{"compound": "CaSn2O5", "space_group": "No. 2", "system": "electron transport", "method": "HSE06 + SOC", "thermopower S with 1e+18 carriers/cm³ at 300 K [μV/K]": -351, "thermopower S with 1e+19 carriers/cm³ at 300 K [μV/K]": -167, "thermopower S with 1e+20 carriers/cm³ at 300 K [μV/K]": -47}
{"compound": "Y2SnF8", "space_group": "No. 12", "system": "electron transport", "method": "HSE06 + SOC", "thermopower S with 1e+18 carriers/cm³ at 300 K [μV/K]": -531, "thermopower S with 1e+19 carriers/cm³ at 300 K [μV/K]": -335, "thermopower S with 1e+20 carriers/cm³ at 300 K [μV/K]": -154, "thermopower S with 1e+21 carriers/cm³ at 300 K [μV/K]": -63}
{"compound": "Zn2SiO4", "space_group": "R-3", "system": "holes", "method": "r²SCAN + SOC", "remark": "The holes are so heavy that they may hop rather than move in bands, which the calculation assumes", "thermopower S with 1e+18 carriers/cm³ at 300 K [μV/K]": 662, "thermopower S with 1e+19 carriers/cm³ at 300 K [μV/K]": 464, "thermopower S with 1e+20 carriers/cm³ at 300 K [μV/K]": 274, "thermopower S with 1e+21 carriers/cm³ at 300 K [μV/K]": 126}
{"compound": "double perovskite Sr2AlTaO6", "system": "electron transport", "method": "HSE06 + SOC", "thermopower S with 1e+18 carriers/cm³ at 300 K [μV/K]": -548, "thermopower S with 1e+19 carriers/cm³ at 300 K [μV/K]": -352, "thermopower S with 1e+20 carriers/cm³ at 300 K [μV/K]": -170, "thermopower S with 1e+21 carriers/cm³ at 300 K [μV/K]": -59}
{"compound": "LiBrO4·3H2O", "space_group": "No. 186", "system": "electron transport", "method": "r²SCAN + SOC", "thermopower S with 1e+18 carriers/cm³ at 300 K [μV/K]": -481, "thermopower S with 1e+19 carriers/cm³ at 300 K [μV/K]": -286, "thermopower S with 1e+20 carriers/cm³ at 300 K [μV/K]": -116, "thermopower S with 1e+21 carriers/cm³ at 300 K [μV/K]": -29}
{"compound": "Bi2In2Se5", "space_group": "No. 164", "system": "electron transport", "method": "r²SCAN + SOC", "remark": "The undoped crystal's own electrons and holes change the coefficient by 10 μV/K or more up to 10²¹ per cm³ at 300 K, up to 10²¹ at 600 K and up to 10²¹ at 900 K, and the second set's often at heavier doping and lower temperature too. Those values, of which some even have their sign reversed, hang on the overlap, and on giving electrons and holes the same relaxation time. r2SCAN can close a real gap. HSE06 gives these bands no gap", "thermopower S with 1e+18 carriers/cm³ at 300 K [μV/K]": 6, "thermopower S with 1e+19 carriers/cm³ at 300 K [μV/K]": 6, "thermopower S with 1e+20 carriers/cm³ at 300 K [μV/K]": 1, "thermopower S with 1e+21 carriers/cm³ at 300 K [μV/K]": -28}
{"compound": "Na2(NH3)2B12H12", "space_group": "P-3m1", "system": "electrons", "method": "HSE06 + SOC", "thermopower S with 1e+18 carriers/cm³ at 300 K [μV/K]": -401, "thermopower S with 1e+19 carriers/cm³ at 300 K [μV/K]": -211, "thermopower S with 1e+20 carriers/cm³ at 300 K [μV/K]": -67}
{"compound": "AgAl3As2Se2", "space_group": "P-4m2", "system": "electrons", "method": "HSE06 + SOC", "thermopower S with 1e+18 carriers/cm³ at 300 K [μV/K]": -269, "thermopower S with 1e+19 carriers/cm³ at 300 K [μV/K]": -115, "thermopower S with 1e+20 carriers/cm³ at 300 K [μV/K]": -74}
{"compound": "Ag2SnTe3", "space_group": "No. 36", "system": "electron transport", "method": "HSE06 + SOC", "thermopower S with 1e+18 carriers/cm³ at 300 K [μV/K]": -169, "thermopower S with 1e+19 carriers/cm³ at 300 K [μV/K]": -62, "thermopower S with 1e+20 carriers/cm³ at 300 K [μV/K]": -82, "thermopower S with 1e+21 carriers/cm³ at 300 K [μV/K]": -33}
{"compound": "V2O5", "space_group": "No. 9", "system": "holes", "method": "HSE06 + SOC", "thermopower S with 1e+18 carriers/cm³ at 300 K [μV/K]": 673, "thermopower S with 1e+19 carriers/cm³ at 300 K [μV/K]": 475, "thermopower S with 1e+20 carriers/cm³ at 300 K [μV/K]": 280, "thermopower S with 1e+21 carriers/cm³ at 300 K [μV/K]": 108}
{"compound": "Ba2Bi2O2Se3", "space_group": "No. 12", "system": "electron transport", "method": "HSE06 + SOC", "thermopower S with 1e+18 carriers/cm³ at 300 K [μV/K]": -562, "thermopower S with 1e+19 carriers/cm³ at 300 K [μV/K]": -365, "thermopower S with 1e+20 carriers/cm³ at 300 K [μV/K]": -172, "thermopower S with 1e+21 carriers/cm³ at 300 K [μV/K]": -21}
{"compound": "RbBe2P3O10", "space_group": "No. 15", "system": "holes", "method": "r²SCAN + SOC", "remark": "The holes are so heavy that they may hop rather than move in bands, which the calculation assumes", "thermopower S with 1e+18 carriers/cm³ at 300 K [μV/K]": 789, "thermopower S with 1e+19 carriers/cm³ at 300 K [μV/K]": 590, "thermopower S with 1e+20 carriers/cm³ at 300 K [μV/K]": 392, "thermopower S with 1e+21 carriers/cm³ at 300 K [μV/K]": 190}
{"compound": "MgBeSi2As4", "space_group": "No. 82", "system": "electron transport", "method": "r²SCAN + SOC", "thermopower S with 1e+18 carriers/cm³ at 300 K [μV/K]": -398, "thermopower S with 1e+19 carriers/cm³ at 300 K [μV/K]": -215, "thermopower S with 1e+20 carriers/cm³ at 300 K [μV/K]": -115, "thermopower S with 1e+21 carriers/cm³ at 300 K [μV/K]": -44}
{"compound": "ordered Mg0.5Zn0.5Se", "space_group": "No. 33", "system": "electron transport", "method": "HSE06 + SOC", "thermopower S with 1e+18 carriers/cm³ at 300 K [μV/K]": -273, "thermopower S with 1e+19 carriers/cm³ at 300 K [μV/K]": -106, "thermopower S with 1e+20 carriers/cm³ at 300 K [μV/K]": -27}
{"compound": "pyrochlore Lu2Sn2O7", "system": "holes", "method": "r²SCAN + SOC", "thermopower S with 1e+18 carriers/cm³ at 300 K [μV/K]": 720, "thermopower S with 1e+19 carriers/cm³ at 300 K [μV/K]": 522, "thermopower S with 1e+20 carriers/cm³ at 300 K [μV/K]": 329, "thermopower S with 1e+21 carriers/cm³ at 300 K [μV/K]": 158}
{"compound": "Sn2Ta2O7", "space_group": "Fd-3m", "system": "electrons", "method": "r²SCAN + SOC", "thermopower S with 1e+18 carriers/cm³ at 300 K [μV/K]": -667, "thermopower S with 1e+19 carriers/cm³ at 300 K [μV/K]": -470, "thermopower S with 1e+20 carriers/cm³ at 300 K [μV/K]": -279, "thermopower S with 1e+21 carriers/cm³ at 300 K [μV/K]": -111}
{"compound": "AgGaSeS", "space_group": "No. 9", "system": "holes", "method": "HSE06 + SOC", "thermopower S with 1e+18 carriers/cm³ at 300 K [μV/K]": 460, "thermopower S with 1e+19 carriers/cm³ at 300 K [μV/K]": 270, "thermopower S with 1e+20 carriers/cm³ at 300 K [μV/K]": 129, "thermopower S with 1e+21 carriers/cm³ at 300 K [μV/K]": 71}
{"compound": "wurtzite BeTe", "system": "electron transport", "method": "r²SCAN + SOC", "thermopower S with 1e+18 carriers/cm³ at 300 K [μV/K]": -552, "thermopower S with 1e+19 carriers/cm³ at 300 K [μV/K]": -356, "thermopower S with 1e+20 carriers/cm³ at 300 K [μV/K]": -182, "thermopower S with 1e+21 carriers/cm³ at 300 K [μV/K]": -78}
{"compound": "MgCd2Se3", "space_group": "No. 44", "system": "electron transport", "method": "HSE06 + SOC", "thermopower S with 1e+18 carriers/cm³ at 300 K [μV/K]": -256, "thermopower S with 1e+19 carriers/cm³ at 300 K [μV/K]": -95, "thermopower S with 1e+20 carriers/cm³ at 300 K [μV/K]": -25}
{"compound": "AgBiCr2O8", "space_group": "No. 82", "system": "holes", "method": "r²SCAN + SOC", "remark": "The undoped crystal's own electrons and holes change the coefficient by 10 μV/K or more up to 10¹⁹ per cm³ at 900 K, and the second set's often at heavier doping and lower temperature too. Those values hang on the gap, and on giving electrons and holes the same relaxation time. r2SCAN usually makes a gap too narrow. HSE06 gives these bands a gap of 2.28 eV; The holes are so heavy that they may hop rather than move in bands, which the calculation assumes", "thermopower S with 1e+18 carriers/cm³ at 300 K [μV/K]": 763, "thermopower S with 1e+19 carriers/cm³ at 300 K [μV/K]": 565, "thermopower S with 1e+20 carriers/cm³ at 300 K [μV/K]": 367, "thermopower S with 1e+21 carriers/cm³ at 300 K [μV/K]": 175}
{"compound": "AuRhS2", "space_group": "No. 166", "system": "holes", "method": "HSE06 + SOC", "thermopower S with 1e+18 carriers/cm³ at 300 K [μV/K]": 606, "thermopower S with 1e+19 carriers/cm³ at 300 K [μV/K]": 409, "thermopower S with 1e+20 carriers/cm³ at 300 K [μV/K]": 218, "thermopower S with 1e+21 carriers/cm³ at 300 K [μV/K]": 62}
{"compound": "BiMgO2F", "space_group": "P4mm", "system": "holes", "method": "r²SCAN + SOC", "thermopower S with 1e+18 carriers/cm³ at 300 K [μV/K]": 729, "thermopower S with 1e+19 carriers/cm³ at 300 K [μV/K]": 531, "thermopower S with 1e+20 carriers/cm³ at 300 K [μV/K]": 335, "thermopower S with 1e+21 carriers/cm³ at 300 K [μV/K]": 157}
{"compound": "IrBiAs", "space_group": "No. 14", "system": "electron transport", "method": "HSE06 + SOC", "thermopower S with 1e+18 carriers/cm³ at 300 K [μV/K]": -429, "thermopower S with 1e+19 carriers/cm³ at 300 K [μV/K]": -235, "thermopower S with 1e+20 carriers/cm³ at 300 K [μV/K]": -76, "thermopower S with 1e+21 carriers/cm³ at 300 K [μV/K]": -36}
{"compound": "BaSrCr2O8", "space_group": "No. 148", "system": "electron transport", "method": "HSE06 + SOC", "remark": "The electrons are so heavy that they may hop rather than move in bands, which the calculation assumes", "thermopower S with 1e+18 carriers/cm³ at 300 K [μV/K]": -830, "thermopower S with 1e+19 carriers/cm³ at 300 K [μV/K]": -632, "thermopower S with 1e+20 carriers/cm³ at 300 K [μV/K]": -433, "thermopower S with 1e+21 carriers/cm³ at 300 K [μV/K]": -234}
{"compound": "AgBi(SO4)2", "space_group": "No. 148", "system": "holes", "method": "r²SCAN + SOC", "thermopower S with 1e+18 carriers/cm³ at 300 K [μV/K]": 738, "thermopower S with 1e+19 carriers/cm³ at 300 K [μV/K]": 539, "thermopower S with 1e+20 carriers/cm³ at 300 K [μV/K]": 342, "thermopower S with 1e+21 carriers/cm³ at 300 K [μV/K]": 153}
{"compound": "SrRh2B2", "space_group": "No. 70", "system": "holes", "method": "HSE06 + SOC", "thermopower S with 1e+18 carriers/cm³ at 300 K [μV/K]": 8, "thermopower S with 1e+19 carriers/cm³ at 300 K [μV/K]": 8, "thermopower S with 1e+20 carriers/cm³ at 300 K [μV/K]": 8, "thermopower S with 1e+21 carriers/cm³ at 300 K [μV/K]": 15}
{"compound": "Al2WO6", "space_group": "No. 162", "system": "holes", "method": "HSE06 + SOC", "thermopower S with 1e+18 carriers/cm³ at 300 K [μV/K]": 520, "thermopower S with 1e+19 carriers/cm³ at 300 K [μV/K]": 324, "thermopower S with 1e+20 carriers/cm³ at 300 K [μV/K]": 148, "thermopower S with 1e+21 carriers/cm³ at 300 K [μV/K]": 70}
{"compound": "Sr(HSeO3)2", "space_group": "No. 2", "system": "holes", "method": "r²SCAN + SOC", "thermopower S with 1e+18 carriers/cm³ at 300 K [μV/K]": 634, "thermopower S with 1e+19 carriers/cm³ at 300 K [μV/K]": 437, "thermopower S with 1e+20 carriers/cm³ at 300 K [μV/K]": 244, "thermopower S with 1e+21 carriers/cm³ at 300 K [μV/K]": 83}
{"compound": "La4TiO4Se4", "space_group": "No. 12", "system": "holes", "method": "r²SCAN + SOC", "remark": "The undoped crystal's own electrons and holes change the coefficient by 10 μV/K or more up to 10¹⁸ per cm³ at 600 K and up to 10¹⁹ at 900 K, and the second set's often at heavier doping and lower temperature too. Those values, of which some even have their sign reversed, hang on the gap, and on giving electrons and holes the same relaxation time. r2SCAN usually makes a gap too narrow. HSE06 gives these bands a gap of 1.42 eV", "thermopower S with 1e+18 carriers/cm³ at 300 K [μV/K]": 621, "thermopower S with 1e+19 carriers/cm³ at 300 K [μV/K]": 424, "thermopower S with 1e+20 carriers/cm³ at 300 K [μV/K]": 238, "thermopower S with 1e+21 carriers/cm³ at 300 K [μV/K]": 74}
{"compound": "ordered CdTe0.5Se0.5", "space_group": "No. 156", "system": "electron transport", "method": "HSE06 + SOC", "thermopower S with 1e+18 carriers/cm³ at 300 K [μV/K]": -216, "thermopower S with 1e+19 carriers/cm³ at 300 K [μV/K]": -74}
{"compound": "RbBiS2", "space_group": "No. 166", "system": "electron transport", "method": "HSE06 + SOC", "thermopower S with 1e+18 carriers/cm³ at 300 K [μV/K]": -383, "thermopower S with 1e+19 carriers/cm³ at 300 K [μV/K]": -197, "thermopower S with 1e+20 carriers/cm³ at 300 K [μV/K]": -71}
{"compound": "Tl3SbS3", "space_group": "R3m", "system": "electrons", "method": "HSE06 + SOC", "thermopower S with 1e+18 carriers/cm³ at 300 K [μV/K]": -470, "thermopower S with 1e+19 carriers/cm³ at 300 K [μV/K]": -276, "thermopower S with 1e+20 carriers/cm³ at 300 K [μV/K]": -112, "thermopower S with 1e+21 carriers/cm³ at 300 K [μV/K]": -33}